Calculated properties

Formula, Case, Method, Remark, Result
"aniline adsorbed on AlN(0001), with OH on three in four of the top Al atoms and H2O on the rest", "undissociated, 1.00 molecules/nm²", r2SCAN+rVV10, "the slab has an unscreened polarization field; the surface is metastable, as it has a lower form", "shortest hydrogen bond (O-H···N, from the surface's H to the acceptor) 1.54 Å; largest change in C-N bond length on adsorption 0.029 Å; largest change in N-H bond length on adsorption 0.017 Å"
"SiH3(NMe2) adsorbed on Si(111), with one OH on each top Si atom", "undissociated, 0.87 molecules/nm²", r2SCAN+rVV10, an idealized termination, "shortest hydrogen bond (O-H···N, from the surface's H to the acceptor) 1.73 Å; largest change in Si-N bond length on adsorption 0.027 Å; largest change in C-N bond length on adsorption 0.018 Å"